Computed values

Co (Fm-3m, #225), neutral C_{i}, 27-atom supercell by PBEsol -> average DOS within approximately ±0.4 eV of the Fermi level 1.034 states/eV per atom, spin polarization near EF -61.83 %, total spin moment ms of the cell 41.41 μ_B, highest spin moment of any atom 1.705 μ_B